First-principles data

breaking of the germanium–germanium bond in Ge(OH)₃-GeH₃ (a molecular model of germanium) by the HF₂⁻ anion with the NH₄⁺ cation in water, 3 further explicit waters, etchant at 1 mol/L, its parts already together, associative path by ωB97M-V/SMD//B3LYP-D4 (remark: this method missed its lab check) => electronic energy of the product complex relative to the separated reactants -71.8 kJ/mol